compound	space group	theory	remark	formation energy referenced to the P21/m phases of SrTaF₇ and SrNbF₇ [meV atom⁻¹]
monoclinic F₁₄NbSr₂Ta	Pm, monoclinic	HSE06	doubtful: it includes the strain energy of another functional's geometry	0.001